sapphire (alumina), interstitial nitrogen (N_i); DD-RSH-CAM (remark: the guest may have taken a host atom's site); dNN(N–Al) at q = -3 1.85 Å
nitrogen substituting for oxygen in amorphous InGaZnO4 with a low density of 5.53 g/cm³, at an O site originally bonded to In at 2.13 Å, In at 2.16 Å, In at 2.22 Å, In at 2.34 Å; HSE06 (relaxed in HSE06) (remark: a learned potential made the glass; not checked against measurements, and a related check on crystals missed; one site in one model); (+1/0) level's depth below the conduction band minimum 0.92 eV; (0/−1) level's depth below the conduction band minimum 1.02 eV; (+1/−1) level relative to the valence band maximum 1.45 eV; (+1/0) level relative to the valence band maximum 1.49 eV; (0/−1) level relative to the valence band maximum 1.40 eV
gaseous GeMe2Br, name: bromodimethylgermanium; ωB97X-D3(BJ); Ge–C interatomic distance (central atom to ligand) 1.959 Å; interatomic distance d(Ge-Br) 2.324 Å; bond angle ∠(Br–Ge–C) 106 °; angle C-Ge-C 112 °
clean ruthenium (0001) surface, reaction Ru(tmm)(CO)3 → Ru(tmm)(CO)2* + CO* (Ru(tmm)(CO)3 = tricarbonyl(trimethylenemethane)ruthenium) at a full inhibitor layer of acetylacetone (enol) (bound by Hacac → C5H7O2* + ½ H2; 2.5 per nm²), less one molecule per cell,, 1.57 nm² cell, gas at 10 Pa; transition-state theory on r2SCAN+rVV10 (remark: not checked against measurements; from a constrained structure, not a true saddle; the top may be a constrained point on the way into the layer; with estimated vibrations); log10 of the site-normalised net rate (s⁻¹) at 150 °C, parallel reactions not considered 1.1; log10 of the site-normalised net rate (s⁻¹) at 250 °C, parallel reactions not considered 0.7; log10 of the site-normalised net rate (s⁻¹) at 350 °C, parallel reactions not considered 0.5
amorphous Ga-Zn oxide (Ga:Zn = 1:2), Zn atom (neighbours O at 1.87, 1.93, 2.04 and 2.14 Å; nearest metal Ga at 2.83 Å; 2.54 Å from the defect) at an O vacancy (charge +2; the missing O was bonded to 1 Ga and 2 Zn; nearest metals Zn at 2.1 Å, Ga at 2.5 Å, Zn at 2.5 Å, Ga at 2.6 Å and Ga at 3.7 Å); HSE06 on r2SCAN geometries (remark: such values missed their lab check; a learned potential made the glass); ⁶⁷Zn C_Q 28.6 MHz; η (EFG) 0.86
OH-terminated amorphous SiO2 (4.1 OH nm⁻²), band of the O-H stretch of hydrogen-bonded OH bonded to Si (the highest in wavenumber of 3 such; one mode per cell) at the reacting site after the step O-H* + SiMe3(NMe2) → O-SiMe2(NMe2)* + CH4, 1.5 nm² cell; rev-vdW-DF2 (remark: one small patch, and a learned potential made the glass; the product may have lower forms); average length of the stretching bonds 0.996 Å
polar orthorhombic (Pca21) Hf0.5Zr0.5O2 with S on 3.12% of the anion sites, stress-free, one quasi-random Hf16Zr16O62S2 cell, single domain, axis 1 the long one and 3 along the polarization as counted from fluorite; HSE06 hybrid DFT (remark: not checked against measurements); d33 piezoelectric coefficient -2.2 pm/V; d31 piezoelectric coefficient -3.2 pm/V; d32 piezoelectric coefficient -2.4 pm/V; d15 piezoelectric coefficient -3.2 pm/V; d24 piezoelectric coefficient 7.6 pm/V; d33,f (clamped film, along c) -3.90 pm/V
an isolated pair of neutral S and La atoms, lowest electronic state found, head-on collision, by centre-of-mass energy; scalar-relativistic ωB97M-V (remark: not checked against measurements); classical turning point at 1000 eV 0.581 Å; classical turning point at 3000 eV 0.3945 Å